formula; case; method; remark; standard Gibbs energy change (ΔG°, 25 °C) [kJ/mol]
aqueous conversion of [Bi(H3SiO4)2(H2O)3]⁺ (roughly square pyramidal, singlet, ligand bound by 2 O, protonated at O ×6) to [Bi(H3SiO4)2(H2O)4]⁺ (octahedral, singlet, ligand bound by 2 O, protonated at O ×6); "balanced by liquid water; ligand, in any protonation state: silicate"; r²SCAN-D4/SMD//B3LYP-D4 with no outer waters; not checked against measurements; 11.9